DFT results

* Al4TeSeS2 [R3m]: rVV10 mean electron mass 0.47 m_e
* RaPbSeO6 [P312]: DFT-LDA mean electron mass 0.36 m_e
* francium platinum hydride FrPtH [Cmcm]: r2SCAN+rVV10 mean electron mass 0.40 m_e
* Ag3C3N3TeS2 [Cm]: DFT-LDA mean electron mass 0.50 m_e
* MgPdO3 [P6322]: SCAN+rVV10 mean electron mass 1.57 m_e
* Mg2Ge2AsP3 [C2]: DFT (PBEsol) (remark: doubtful) mean electron mass 0.35 m_e
* Ca2SCl2 [P-3m1]: HSE06+D3(BJ) mean electron mass 0.59 m_e
* HgZn2Se3 [Imm2]: MGGAC mean electron mass 0.14 m_e
* magnesium mercury tin arsenide MgHgSn2As4 [I-4]: HSEsol mean electron mass 0.03 m_e
* CaCu2SiSe4 [I-42m]: DFT (PBEsol) mean electron mass 0.15 m_e
* BeMgSnSiP4 [I-4]: DFT-LDA mean electron mass 0.30 m_e
* cesium lutetium oxide CsLuO2 [P6_3/mmc]: r2SCAN meta-GGA mean electron mass 0.44 m_e
* TiSb2O6F2 [P-3]: DFT-LDA (remark: doubtful) mean electron mass 0.51 m_e
* potassium thallium zinc fluoride KTlZn2F6 [Fm-3m]: WC mean electron mass 0.70 m_e
* calcium tungsten selenide Ca2WSe5 [C2]: DFT (PBEsol) (remark: doubtful: two programs disagree under PBEsol) mean electron mass 1.10 m_e
* Rb2LiRhBr6 [P-3m1]: TASK (remark: doubtful) mean electron mass 1.43 m_e
* Ag2B2Se3S [P1]: DFT (PBEsol) mean electron mass 0.54 m_e
* Co4As4SeS3 [R3]: r2SCAN meta-GGA mean electron mass 3.01 m_e
* Ga4PAsSb2 [Pmm2]: r2SCAN meta-GGA mean electron mass 0.05 m_e
* LuFCl2 [C2/c]: TASK mean electron mass 1.01 m_e
* Li2O [Fm-3m], +4.5% uniaxial strain along [111]: DFT (PBEsol) mean electron mass 0.51 m_e
* In4Al3P6Sb [Cm]: PBEsol+D3(BJ) mean electron mass 0.10 m_e
* silver manganese tin sulfide Ag2MnSnS4 [I-42m]: r2SCAN meta-GGA mean electron mass 0.17 m_e
* indium scandium zinc oxide InScZnO4 [R3m]: DFT (PBEsol) mean electron mass 0.26 m_e